1. C7H6NO4⁺ dissolved in water, singlet, protonated at carboxyl O ×2 and ring N; ligand, in any protonation state: dipicolinate: B3LYP-D4/C-PCM with no outer waters O–H distance for the bond involving the most positive hydrogen atom 0.978 angstrom, zero-point vibrational energy 344.1 kJ/mol
2. aqueous [Mg(HPO4)(H2O)5], octahedral, singlet, ligand bound by 1 phosphoryl O, protonated at phosphoryl O; ligand, in any protonation state: phosphate: B3LYP-D4/C-PCM with no outer waters O–H distance for the bond involving the most positive hydrogen atom 0.970 angstrom, zero-point vibrational energy 394.4 kJ/mol, coordination number of magnesium 6
3. aqueous-phase [Ce(HPO4)(H2O)8]+, tricapped trigonal prismatic, doublet, ligand bound by 1 phosphoryl O, protonated at phosphoryl O; ligand, in any protonation state: phosphate: B3LYP-D4/C-PCM with no outer waters O–H distance for the bond involving the most positive hydrogen atom 0.970 angstrom, zero-point vibrational energy 577.2 kJ/mol, coordination number of cerium 9
4. HO2⁻ anion in water, singlet, protonated at O; ligand, in any protonation state: peroxide: B3LYP-D4/C-PCM with no outer waters O–H distance for the bond involving the most positive hydrogen atom 0.971 angstrom, zero-point vibrational energy 34.9 kJ/mol
5. [Zr(NH3)(OH)2(H2O)5]²⁺ dissolved in water, trigonal dodecahedral, S = 0: B3LYP-D4/C-PCM with no outer waters O–H distance for the bond involving the most positive hydrogen atom 0.972 angstrom, zero-point vibrational energy 496.4 kJ/mol, coordination number of zirconium 8
6. [Cu(C2H3N3)(H2O)5]²⁺ dissolved in water, octahedral, doublet, ligand bound by 1 ring N, protonated at ring N; ligand, in any protonation state: 1,2,3-triazole: B3LYP-D4/C-PCM with no outer waters O–H distance for the bond involving the most positive hydrogen atom 0.973 angstrom, zero-point vibrational energy 481.9 kJ/mol, coordination number of copper 6
7. C6H14NO3⁻ anion in water, singlet, protonated at alcohol O ×2; ligand, in any protonation state: triethanolamine: B3LYP-D4/C-PCM with no outer waters O–H distance for the bond involving the most positive hydrogen atom 1.025 angstrom, zero-point vibrational energy 543.0 kJ/mol
8. [Ru(C2H3N3)(H2O)5]3+ (solvent: water), octahedral, doublet, ligand bound by 1 ring N, protonated at ring N; ligand, in any protonation state: 1,2,4-triazole: B3LYP-D4/C-PCM with no outer waters O–H distance for the bond involving the most positive hydrogen atom 0.975 angstrom, zero-point vibrational energy 504.7 kJ/mol, coordination number of ruthenium 6
9. aqueous-phase [Ga(HO2)2(H2O)4]+, octahedral, singlet, ligand bound by 2 O, protonated at O ×2; ligand, in any protonation state: peroxide: B3LYP-D4/C-PCM with no outer waters O–H distance for the bond involving the most positive hydrogen atom 0.973 angstrom, zero-point vibrational energy 354.3 kJ/mol, coordination number of gallium 6
10. aqueous [Ag(NH2OH)(H2O)3]⁺, roughly seesaw, singlet, ligand bound by 1 amine N, protonated at O on N; ligand, in any protonation state: hydroxylamine: B3LYP-D4/C-PCM with no outer waters O–H distance for the bond involving the most positive hydrogen atom 0.971 angstrom, zero-point vibrational energy 296.0 kJ/mol, coordination number of silver 4
11. [Sc(NO3)(H2O)5]²⁺ dissolved in water, pentagonal bipyramidal, singlet, ligand bound by 2 O; ligand, in any protonation state: nitrate: B3LYP-D4/C-PCM with no outer waters O–H distance for the bond involving the most positive hydrogen atom 0.972 angstrom, zero-point vibrational energy 360.7 kJ/mol, coordination number of scandium 7
12. aqueous [Pd(C3H2O4)(H2O)2], square planar, singlet, ligand bound by 2 carboxyl O; ligand, in any protonation state: malonate: B3LYP-D4/C-PCM with no outer waters O–H distance for the bond involving the most positive hydrogen atom 0.974 angstrom, zero-point vibrational energy 277.1 kJ/mol, coordination number of palladium 4
13. [In(C3H4N2)(H2O)5]3+ (solvent: water), octahedral, singlet, ligand bound by 1 ring N, protonated at ring N; ligand, in any protonation state: pyrazole: B3LYP-D4/C-PCM with no outer waters (remark: a structure keeps a stray imaginary mode) O–H distance for the bond involving the most positive hydrogen atom 0.974 angstrom, zero-point vibrational energy 517.9 kJ/mol, coordination number of indium 6
14. [Pd(NO3)(OH)(H2O)2] in aqueous solution, square planar, singlet, ligand bound by 1 O; ligand, in any protonation state: nitrate: B3LYP-D4/C-PCM with no outer waters O–H distance for the bond involving the most positive hydrogen atom 0.974 angstrom, zero-point vibrational energy 210.2 kJ/mol, coordination number of palladium 4
15. [MnF3(OH)]²⁻ dissolved in water, tetrahedral, sextet: B3LYP-D4/C-PCM with no outer waters O–H distance for the bond involving the most positive hydrogen atom 0.967 angstrom, zero-point vibrational energy 38.2 kJ/mol, coordination number of manganese 4
16. aqueous [GeCl5(H2O)]⁻, octahedral, singlet: B3LYP-D4/C-PCM with no outer waters O–H distance for the bond involving the most positive hydrogen atom 0.974 angstrom, zero-point vibrational energy 80.9 kJ/mol, coordination number of germanium 6
17. [Cd(C2O4)(H2O)4] in aqueous solution, octahedral, singlet, ligand bound by 2 carboxyl O; ligand, in any protonation state: oxalate: B3LYP-D4/C-PCM with no outer waters O–H distance for the bond involving the most positive hydrogen atom 0.971 angstrom, zero-point vibrational energy 318.8 kJ/mol, coordination number of cadmium 6
18. aqueous-phase [Ru(C4H5NO4)(H2O)3]+, octahedral, doublet, ligand bound by 1 amine N and 2 carboxyl O; ligand, in any protonation state: L-aspartate: B3LYP-D4/C-PCM with no outer waters O–H distance for the bond involving the most positive hydrogen atom 0.973 angstrom, zero-point vibrational energy 472.2 kJ/mol, coordination number of ruthenium 6
19. aqueous-phase [Co(C2O4)(H2O)4]+, octahedral, singlet, ligand bound by 2 carboxyl O; ligand, in any protonation state: oxalate: B3LYP-D4/C-PCM with no outer waters O–H distance for the bond involving the most positive hydrogen atom 0.975 angstrom, zero-point vibrational energy 345.6 kJ/mol, coordination number of cobalt 6
20. [WO2(C2O4)(OH)(H2O)]⁻(aq), distorted octahedral, singlet, ligand bound by 2 carboxyl O; ligand, in any protonation state: oxalate: B3LYP-D4/C-PCM with no outer waters O–H distance for the bond involving the most positive hydrogen atom 0.971 angstrom, zero-point vibrational energy 184.4 kJ/mol, coordination number of tungsten 6
21. [Ti(C4H3O6)(OH)2(H2O)]⁻(aq), distorted octahedral, singlet, ligand bound by 1 alcohol O and 2 carboxyl O, protonated at alcohol O; ligand, in any protonation state: L-tartrate: B3LYP-D4/C-PCM with no outer waters O–H distance for the bond involving the most positive hydrogen atom 0.971 angstrom, zero-point vibrational energy 341.7 kJ/mol, coordination number of titanium 6
22. [MoO2(OH)2(H2O)] in aqueous solution, distorted trigonal bipyramidal, singlet: B3LYP-D4/C-PCM with no outer waters O–H distance for the bond involving the most positive hydrogen atom 0.971 angstrom, zero-point vibrational energy 149.5 kJ/mol, coordination number of molybdenum 5
23. aqueous-phase [In(C2H3O2)(OH)(H2O)4]+, octahedral, singlet, ligand bound by 1 carboxyl O; ligand, in any protonation state: acetate: B3LYP-D4/C-PCM with no outer waters O–H distance for the bond involving the most positive hydrogen atom 0.973 angstrom, zero-point vibrational energy 423.1 kJ/mol, coordination number of indium 6
24. aqueous-phase [Cu(HSO4)(H2O)5]+, octahedral, doublet, ligand bound by 1 sulfuryl O, protonated at sulfuryl O; ligand, in any protonation state: sulfate: B3LYP-D4/C-PCM with no outer waters O–H distance for the bond involving the most positive hydrogen atom 0.973 angstrom, zero-point vibrational energy 399.5 kJ/mol, coordination number of copper 6